We ran rev-vdW-DF2 on the reaction Si2Cl6* → 2 SiCl3* on Ni/Si-terminated NiSi(111) precovered with 1.9 acac per nm² (1.54 nm² cell, acac: acetylacetonate) (remark: this method missed its lab check on clean surfaces' barriers; DFT didn't follow the whole path; further bonds break past the saddle) and found that its activation energy (E_a) relative to the adsorbed reactant state is 1.16 eV and its saddle-point energy with respect to the gaseous reactant is 0.53 eV. We ran LAK on r2SCAN geometries on a Ga atom (bonded to 4 O; 3.10 Å from the defect) at interstitial H (charge +1; as a hydroxyl; nearest metals Ga at 2.3 Å, Ga at 2.8 Å, Ga at 2.9 Å, Zn at 2.9 Å and Ga at 3.1 Å) in amorphous gallium-zinc oxide (5:1 Ga:Zn) (remark: such values missed their lab check; a learned potential made the glass; the sign means little, as η is near 1) and found that its C_Q (e²qQ/h) of ⁷¹Ga is 15.9 MHz.